DFT results

According to r2SCAN, the recoil ejection of Cl from the surface of initially clean asymmetric-dimer Si(100)-p(2×2) with HCl added to a coverage of 1.7 × 10¹⁴ cm⁻² (PKA: outermost Cl with 1 Cl–Si bond to the surface, direction: outward normal, cell: 1.18 nm², temperature: 0 K) has a Cl–Si internuclear separation for the bond holding it to the surface before the recoil is applied of 2.07 Å and an atoms-in-molecules (AIM) charge on the kicked Cl before the impulse of -0.75 e.